Calculated properties

Q: What does rev-vdW-DF2 give for BiTeF [P6_3mc, #186]?
A: The E_f is -1.2 eV/atom.

Task: estimate the hybrid DFT (HSE06) result for CaNi2Sb2 [C2/m, #12] (remark: doubtful: it includes the strain energy of another functional's geometry).
Answer: E_f -0.6 eV/atom

Task: estimate the optB88-vdW result for BaSrPb2Se4 [P2/m, #10].
Answer: E_f -1.5 eV/atom

Task: estimate the DFT (PBEsol) result for Ga6N3As2Sb [Cm].
Answer: E_f -0.1 eV/atom

Task: estimate the r2SCAN+rVV10 result for Mg3Al2O6 [R3m, #160].
Answer: E_f -3.0 eV/atom

Task: estimate the PET-OMAD-S (machine-learned potential) result for AgZn4As3 [R-3m, #166].
Answer: E_f 0.0 eV/atom

Q: What does PET-OMat-S (machine-learned potential) give for Cd3ZnSe2Te2 [R3m, #160]?
A: The E_f is -0.5 eV/atom.

Q: What does SevenNet-l3i5 (machine-learned potential) give for BaTiO3 [P3m1, #156]?
A: The E_f is -2.6 eV/atom.
Experiment gives BaTiO3 (P4mm) a formation enthalpy of -3.4405 eV/atom (298 K).

Task: estimate the PET-MAD-S 1.6 (machine-learned potential) result for Lu2C3N6 [C2/m, #12].
Answer: E_f -0.9 eV/atom

Task: estimate the hybrid DFT (HSE06) result for Ir2BC [P-6m2, #187] (remark: doubtful: it includes the strain energy of another functional's geometry).
Answer: E_f 0.5 eV/atom

Task: estimate the hybrid DFT (HSE06) result for Mg2SnS4 [Cmc21].
Answer: E_f -1.0 eV/atom

Task: estimate the DFT (LDA) result for Co4STe3 [P4mm, #99] (remark: doubtful: it includes the strain energy of another functional's geometry).
Answer: E_f -0.3 eV/atom

Q: What does MS0 give for SrAu4Sn [F-43m, #216] (remark: doubtful: it includes the strain energy of another functional's geometry)?
A: The E_f is -0.5 eV/atom.

Q: What does MS2 give for TiCo2PtSi5 [P3m1, #156] (remark: doubtful: it includes the strain energy of another functional's geometry)?
A: The E_f is -0.4 eV/atom.

Task: estimate the DFT (PBEsol) result for FeSi [P6/mmm, #191].
Answer: E_f -0.4 eV/atom
In experiments on FeSi (P213), the formation enthalpy is -18.8 kcal/mol (293 K, aluminium solution calorimetry).

Task: estimate the DFT (PBEsol) result for Ti2CrN3 [I4/mmm, #139].
Answer: E_f -1.5 eV/atom

Q: What does optB86b-vdW give for Ba3CoC4 [C2/m] (remark: doubtful: it includes the strain energy of another functional's geometry)?
A: The E_f is -0.1 eV/atom.

Task: estimate the r2SCAN+D3(BJ)-ATM result for V2MoGe2 [P4/mbm, #127].
Answer: E_f -0.2 eV/atom

Task: estimate the hybrid DFT (HSE06) result for La3Rh2CdGa2 [Amm2, #38].
Answer: E_f -0.7 eV/atom

Q: What does LAK give for HfTiMo2N2 [Pm, #6] (remark: doubtful: it includes the strain energy of another functional's geometry)?
A: The E_f is -0.9 eV/atom.

Task: estimate the mBEEF result for LaAu2ZnSb [P4/nmm, #129] (remark: doubtful: it includes the strain energy of another functional's geometry).
Answer: E_f -0.7 eV/atom

Task: estimate the hybrid DFT (HSE06) result for AuRhS2 [P2/c, #13].
Answer: E_f -0.5 eV/atom

Task: estimate the hybrid DFT (HSE06) result for Pb4SiGe3 [Pmm2, #25] (remark: doubtful: it includes the strain energy of another functional's geometry).
Answer: E_f 0.3 eV/atom

Task: estimate the DFT (PBEsol) result for WTi5Al2 [P-4m2, #115].
Answer: E_f -0.2 eV/atom

Q: What does hybrid DFT (HSE06) give for Fe4As3PSe4 [P-1, #2] (P-1 order with 40% unlike pairs)?
A: The E_f is 0.0 eV/atom.

Q: What does DFT (LDA) give for NbZnGa [P63/mmc] (remark: doubtful: it includes the strain energy of another functional's geometry)?
A: The E_f is -0.2 eV/atom.

Q: What does WC give for Ba5LiZn4 [P4/mmm, #123]?
A: The E_f is 0.0 eV/atom.

Q: What does PET-OMat-S (machine-learned potential) give for MoSi2C3 [Cmc2_1, #36]?
A: The E_f is 0.2 eV/atom.

Task: estimate the vdW-DF-cx result for Pb3VN3 [Cmcm] (remark: doubtful: it includes the strain energy of another functional's geometry).
Answer: E_f 0.0 eV/atom

Q: What does hybrid DFT (HSE06) give for SnWSe4 [P2/m, #10] (remark: doubtful: it includes the strain energy of another functional's geometry)?
A: The E_f is -0.3 eV/atom.

Task: estimate the DFT (r2SCAN) result for Mn2IrCo2AuAl2 [Imma, #74] (remark: doubtful: it includes the strain energy of another functional's geometry).
Answer: E_f -0.5 eV/atom

Task: estimate the hybrid DFT (HSE06) result for Rh6NiPt [Cmmm, #65] (remark: doubtful).
Answer: E_f -0.1 eV/atom